{"formula": "In2 Pt8 Se1", "sg": "P4/mmm", "xc": "PET-OMat-S (machine-learned potential)", "elastic constant C44 [GPa]": 39.60, "Poisson's ratio (Hill average)": 0.389, "longitudinal speed of sound in a polycrystal [km/s]": 3.556, "transverse speed of sound in a polycrystal [km/s]": 1.517, "elastic Debye temperature [K]": 198.4}
{"formula": "ordered HgS0.5Se0.5", "sg": "P-4m2", "case": "with the lattice vectors of Cd2SSe", "xc": "GGA-PBE", "remark": "doubtful: the k-mesh, or the interpolation on it, may be too coarse", "elastic constant C44 [GPa]": 16.94, "Poisson's ratio (Hill average)": 0.401, "longitudinal speed of sound in a polycrystal [km/s]": 3.029, "transverse speed of sound in a polycrystal [km/s]": 1.229, "elastic Debye temperature [K]": 136.6}
{"formula": "Al6 Co5 Rh1", "sg": "P4/mmm", "xc": "MACE-MPA-0 (machine-learned potential)", "elastic constant C44 [GPa]": 132.3, "Poisson's ratio (Hill average)": 0.254, "longitudinal speed of sound in a polycrystal [km/s]": 7.249, "transverse speed of sound in a polycrystal [km/s]": 4.161, "elastic Debye temperature [K]": 602.3}
{"formula": "Li2PbPSb", "sg": "P4mm", "xc": "PET-MAD-S 1.6 (machine-learned potential)", "elastic constant C44 [GPa]": 1.51, "Poisson's ratio (Hill average)": 0.404}
{"formula": "Co2 Ni9 Pt1", "sg": "P4/mmm", "xc": "EAM (force field)", "elastic constant C44 [GPa]": 114.3, "Poisson's ratio (Hill average)": 0.323, "longitudinal speed of sound in a polycrystal [km/s]": 5.271, "transverse speed of sound in a polycrystal [km/s]": 2.698, "elastic Debye temperature [K]": 403.4}
{"formula": "ordered In0.5Al0.5Sb", "sg": "R3m", "xc": "PET-OMat-S (machine-learned potential)", "elastic constant C44 [GPa]": 19.23, "Poisson's ratio (Hill average)": 0.287, "Vickers hardness (empirical estimate) [GPa]": 3.266, "longitudinal speed of sound in a polycrystal [km/s]": 3.877, "transverse speed of sound in a polycrystal [km/s]": 2.120, "elastic Debye temperature [K]": 218.9}
{"formula": "Ga3 Mg1", "sg": "Pm-3m", "case": "with the lattice vectors of LuGa3", "xc": "GGA-PBEsol", "elastic constant C44 [GPa]": 17.04, "Poisson's ratio (Hill average)": 0.381, "longitudinal speed of sound in a polycrystal [km/s]": 3.865, "transverse speed of sound in a polycrystal [km/s]": 1.698, "elastic Debye temperature [K]": 218.6}
{"formula": "Au", "expt.": "C44 42 GPa (cubic, single crystal, 296.5 K), Poisson's ratio 0.422, longitudinal speed of sound 3.24 km/s (approximate), transverse speed of sound 1200 m/s, or 1.2 km/s (293 K, hard drawn), Debye temperature 175 K (from electrical resistivity)", "xc": "TPSS", "elastic constant C44 [GPa]": 40.86, "Poisson's ratio (Hill average)": 0.423, "longitudinal speed of sound in a polycrystal [km/s]": 3.275, "transverse speed of sound in a polycrystal [km/s]": 1.199, "elastic Debye temperature [K]": 156.3}